Computed values

At the r²SCAN+rVV10 level, CaCo2O6 (P-31m) (+2.25% uniaxial strain along [11-20], other dimensions held) shows a net spin moment of 0.44 Bohr magnetons per atom.

According to PBEsol+SOC, PrFeSi (P4/nmm) has a net spin moment of 0.62 Bohr magnetons per atom.